Simulation summary

gaseous CHF2CN, name: difluoroacetonitrile by PBE0-D3(BJ)//ωB97X-D3(BJ) → vertical IE 13.37 eV, ionization energy (adiabatic) 12.77 eV
gaseous Ni(C2H4)(CO), name: carbonyl(ethylene)nickel by ωB97M-V//ωB97X-D3(BJ) (remark: not checked against measurements; unsure, as CCSD(T) disagrees; the double hybrid and the other functionals disagree) → vertical IE 7.23 eV, ionization energy (adiabatic) 6.74 eV
gaseous MoCl(OH), name: chloro(hydroxo)molybdenum by ωB97M-V//ωB97X-D3(BJ) (remark: not checked against measurements) → vertical IE 8.28 eV, ionization energy (adiabatic) 7.90 eV, vertical EA 1.02 eV, adiabatic electron affinity 1.44 eV, E(neutral) − E(anion) at the anion's equilibrium geometry 1.94 eV
gaseous [ZnF2]2, name: zinc difluoride dimer by PBE0-D3(BJ)//ωB97X-D3(BJ) → vertical IE 12.39 eV
gaseous IrF2, name: iridium difluoride by CCSD(T)//ωB97X-D3(BJ) (remark: not checked against measurements) → vertical IE 10.57 eV, ionization energy (adiabatic) 10.53 eV, adiabatic electron affinity 2.78 eV
gaseous Mo(EtCp)(CO)(NO), name: carbonyl(ethylcyclopentadienyl)(nitrosyl)molybdenum by B2GP-PLYP-D3(BJ)//ωB97X-D3(BJ) (remark: not checked against measurements; the double hybrid and the other functionals disagree; spin-contaminated) → vertical IE 7.97 eV, ionization energy (adiabatic) 7.62 eV
gaseous SnBrI, name: bromoiodotin by r2SCAN-D4//ωB97X-D3(BJ) (remark: not checked against measurements) → vertical IE 9.04 eV, ionization energy (adiabatic) 8.96 eV, adiabatic electron affinity 1.86 eV
gaseous ZnEt2(SMe2), name: (dimethyl sulfide)diethylzinc by r2SCAN-D4//ωB97X-D3(BJ) (remark: not checked against measurements) → vertical IE 7.66 eV, ionization energy (adiabatic) 6.89 eV
gaseous AlMe2(OH), name: hydroxodimethylaluminium by CCSD(T)//ωB97X-D3(BJ) (remark: not checked against measurements) → vertical IE 10.10 eV, ionization energy (adiabatic) 9.25 eV
gaseous TeBr(NH2), name: amidobromotellurium by B2GP-PLYP-D3(BJ)//ωB97X-D3(BJ) (remark: not checked against measurements) → vertical IE 8.41 eV, ionization energy (adiabatic) 8.20 eV, vertical EA 0.30 eV, adiabatic electron affinity 1.53 eV, E(neutral) − E(anion) at the anion's equilibrium geometry 2.57 eV
gaseous ZrH, name: zirconium monohydride by PBE0-D3(BJ)//ωB97X-D3(BJ) (remark: not checked against measurements; a ground state's spin is unsure) → vertical IE 6.67 eV, ionization energy (adiabatic) 6.66 eV, vertical EA 0.60 eV, adiabatic electron affinity 0.62 eV
gaseous Zr(SH)4, name: tetrakis(sulfanyl)zirconium by PBE0-D3(BJ)//ωB97X-D3(BJ) (remark: not checked against measurements) → vertical IE 9.47 eV, ionization energy (adiabatic) 8.89 eV, vertical EA 1.07 eV, adiabatic electron affinity 1.63 eV, E(neutral) − E(anion) at the anion's equilibrium geometry 1.95 eV
gaseous GaCl2(OtBu), name: (tert-butoxo)dichlorogallium by PBE0-D3(BJ)//ωB97X-D3(BJ) (remark: not checked against measurements) → vertical IE 10.10 eV, ionization energy (adiabatic) 9.32 eV, vertical EA 0.18 eV, adiabatic electron affinity 1.50 eV, E(neutral) − E(anion) at the anion's equilibrium geometry 2.98 eV
gaseous CHF2, name: difluoromethyl radical by r2SCAN-D4//ωB97X-D3(BJ) (remark: not checked against measurements) → vertical IE 10.10 eV, E(neutral) − E(anion) at the anion's equilibrium geometry 1.45 eV
gaseous Te(tBu)F, name: (tert-butyl)fluorotellurium by B2GP-PLYP-D3(BJ)//ωB97X-D3(BJ) (remark: not checked against measurements) → vertical IE 8.12 eV, ionization energy (adiabatic) 8.04 eV, vertical EA 0.19 eV, adiabatic electron affinity 0.99 eV, E(neutral) − E(anion) at the anion's equilibrium geometry 1.87 eV
gaseous Al(SiH3)2, name: bis(silyl)aluminium by CCSD(T)//ωB97X-D3(BJ) (remark: not checked against measurements) → vertical IE 7.20 eV, ionization energy (adiabatic) 6.36 eV, adiabatic electron affinity 1.88 eV, E(neutral) − E(anion) at the anion's equilibrium geometry 2.39 eV